SnBiNaS₃ (P2₁/m) by r2SCAN+rVV10 => nearest-neighbour bond length d(Sn–S) 2.63 Å, nearest-neighbour bond length d(Bi–S) 2.79 Å, nearest-neighbour bond length d(Na–S) 2.89 Å
Mn3B7O13Br (F-43c) by r2SCAN+U => nearest-neighbour bond length d(B–O) 1.43 Å, nearest-neighbour bond length d(Mn–O) 2.11 Å, nearest-neighbour bond length d(Mn–Br) 3.07 Å
Ni14PtAu (Amm2) by r2SCAN meta-GGA => shortest Ni–Ni bond length 2.43 Å, nearest-neighbour bond length d(Ni–Au) 2.52 Å, nearest-neighbour bond length d(Ni–Pt) 2.52 Å
ZnCuZr₄ (P4/mmm) by r2SCAN meta-GGA => nearest-neighbour bond length d(Zr–Cu) 2.86 Å, nearest-neighbour bond length d(Zr–Zn) 2.91 Å